Computed values

monoclinic HoLaNa2Te4 (P2/m) was studied in r²SCAN+rVV10 shifted to the HSE06 gap, where its index of refraction at 589 nm for light polarized perpendicular to the ab-plane equals 2.77, its refractive index for 589 nm light polarised parallel to the b-axis equals 3.04 and its real part of the refractive index for E ∥ a at 589 nm equals 3.06. Within r²SCAN shifted to the HSE06 gap, orthorhombic Ta3NpO10 (Fddd) is found to have a real part of the refractive index for E ∥ a at 589 nm of 2.01, a refractive index for 589 nm light polarised parallel to the b-axis of 2.00 and an index of refraction along c at a wavelength of 589 nm of 2.12. Within r²SCAN shifted to the HSE06 gap, orthorhombic Th2LaLiN4 (Cmcm) is found to have a real part of the refractive index for E ∥ a at 589 nm of 3.05, a refractive index for 589 nm light polarised parallel to the b-axis of 2.90 and an index of refraction along c at a wavelength of 589 nm of 2.71. Within r²SCAN shifted to the HSE06 gap, triclinic CdC7H2O6·3H2O (P1) is found to have a principal refractive index at 589 nm (axis inclined 49° to c) of 1.49, an index of refraction at 589 nm along a principal axis tilted 31° from b of 1.77 and a principal refractive index at 589 nm (axis inclined 43° to c) of 1.94. KGa(SO4)2 (C2/m) was studied in r²SCAN shifted to the HSE06 gap, where its RI at 589 nm (almost normal to the bc plane) equals 1.58, its refractive index for 589 nm light polarised parallel to the b-axis equals 1.59 and its principal refractive index at 589 nm (axis inclined 9° to c) equals 1.61. monoclinic SnMn2F6 (C2/m) was studied in r²SCAN+U shifted to the HSE06 gap, where its n(589 nm) at 6° from the a axis equals 1.65, its refractive index for 589 nm light polarised parallel to the b-axis equals 1.66 and its n(589 nm) nearly ⊥ ab equals 1.66. Within r²SCAN shifted to the HSE06 gap, orthorhombic calcium erbium sulfide (CaEr2S4) (Pnma) is found to have a real part of the refractive index for E ∥ a at 589 nm of 2.49, a refractive index for 589 nm light polarised parallel to the b-axis of 2.52 and an index of refraction along c at a wavelength of 589 nm of 2.43. monoclinic PuErRb2Te4 (P2/m) was studied in r²SCAN+rVV10 shifted to the HSE06 gap, where its n(589 nm) nearly ⊥ ab equals 2.40, its n(589 nm) at 5° from the a axis equals 2.73 and its refractive index for 589 nm light polarised parallel to the b-axis equals 2.75. monoclinic UDy2Ca3N6 (C2/m) was studied in r²SCAN shifted to the HSE06 gap, where its index of refraction at 589 nm for light polarized perpendicular to the ab-plane equals 2.61, its real part of the refractive index for E ∥ a at 589 nm equals 2.77 and its refractive index for 589 nm light polarised parallel to the b-axis equals 2.77. monoclinic NpAg3Cl7 (Cm) was studied in r²SCAN+rVV10 shifted to the HSE06 gap, where its n(589 nm) at 62° from the a axis equals 2.00, its refractive index for 589 nm light polarised parallel to the b-axis equals 2.05 and its principal refractive index at 589 nm (axis inclined 17° to c) equals 2.06. Within r²SCAN+rVV10 shifted to the HSE06 gap, rhombohedral FrICl6 (R-3m) is found to have a refractive index at 589 nm (E ⊥ c) of 2.42 and an index of refraction along c at a wavelength of 589 nm of 2.49. Within r²SCAN shifted to the HSE06 gap, trigonal Ce2N2Se (P-3m1) is found to have a refractive index at 589 nm (E ⊥ c) of 4.29 and an index of refraction along c at a wavelength of 589 nm of 4.37. TlErTe2 (R-3m) was studied in r²SCAN+rVV10 shifted to the HSE06 gap, where its refractive index at 589 nm (E ⊥ c) equals 3.35 and its index of refraction along c at a wavelength of 589 nm equals 3.44. rhombohedral HfLi2I6 (R-3) was studied in r²SCAN+rVV10 shifted to the HSE06 gap, where its refractive index at 589 nm (E ⊥ c) equals 2.35 and its index of refraction along c at a wavelength of 589 nm equals 2.34. Within r²SCAN shifted to the HSE06 gap, monoclinic wolframite-type cupric tungstate is found to have a principal refractive index at 589 nm (axis inclined 3° to c) of 2.27, a refractive index for 589 nm light polarised parallel to the b-axis of 2.36 and a RI at 589 nm (almost normal to the bc plane) of 2.52. triclinic CuRbSbCl6 (P1) was studied in r²SCAN+rVV10 shifted to the HSE06 gap, where its principal refractive index at 589 nm (axis inclined 27° to c) equals 1.89, its index of refraction at 589 nm along a principal axis tilted 44° from b equals 2.02 and its n(589 nm) at 17° from the a axis equals 2.10. trigonal PuInMgCl6 (P-31c) was studied in r²SCAN+rVV10 shifted to the HSE06 gap, where its refractive index at 589 nm (E ⊥ c) equals 1.79 and its index of refraction along c at a wavelength of 589 nm equals 1.77. tetragonal AgYTe2 (P-421m) was studied in r²SCAN+rVV10 shifted to the HSE06 gap, where its refractive index at 589 nm (E ⊥ c) equals 3.74 and its index of refraction along c at a wavelength of 589 nm equals 3.66. Within r²SCAN shifted to the HSE06 gap, monoclinic IrLi6NaO6 (C2/m) is found to have a principal refractive index at 589 nm (axis inclined 6° to c) of 0.08, an index of refraction at 589 nm along a principal axis tilted 40° from b of 1.33 and a n(589 nm) at 40° from the a axis of 2.70. AgGa5Se4S4 (P-42m) was studied in r²SCAN shifted to the HSE06 gap, where its refractive index at 589 nm (E ⊥ c) equals 2.67 and its index of refraction along c at a wavelength of 589 nm equals 2.72. Within r²SCAN+rVV10 shifted to the HSE06 gap, orthorhombic SrBa2Te3 (Immm) is found to have a real part of the refractive index for E ∥ a at 589 nm of 2.52, a refractive index for 589 nm light polarised parallel to the b-axis of 2.52 and an index of refraction along c at a wavelength of 589 nm of 2.53. Within r²SCAN+rVV10 shifted to the HSE06 gap, triclinic C21H13CdNO4 (P-1) is found to have a n(589 nm) at 41° from the a axis of 1.70, an index of refraction at 589 nm along a principal axis tilted 27° from b of 1.89 and a n(589 nm) at 50° from the a axis of 2.31. Within r²SCAN+rVV10 shifted to the HSE06 gap, triclinic C18H16Cl2N4O2S2 (P-1) is found to have an index of refraction at 589 nm along a principal axis tilted 45° from b of 1.63, a RI at 589 nm (almost normal to the bc plane) of 2.04 and a principal refractive index at 589 nm (axis inclined 44° to c) of 2.15. Pd(BF4)F (C2/c) was studied in r²SCAN+rVV10 shifted to the HSE06 gap, where its RI (589 nm, ⊥ bc plane) equals 1.48, its refractive index for 589 nm light polarised parallel to the b-axis equals 1.58 and its index of refraction along c at a wavelength of 589 nm equals 1.88.